Computed values

At the r²SCAN-L level, AISe (AgInSe2) (space group R-3m, No. 166) shows a N(E) within ~0.2 eV of E_F of 0.246 states/eV per atom and a mean Fermi speed of 3.340 10⁵ m/s. According to WC, MgCdS2 (space group R3m) (+1% uniaxial strain along [0001]) has a strain-induced change in total energy of 0.486 meV atom⁻¹ and a uniaxial stress (+ tensile, − compressive) of 0.650 GPa.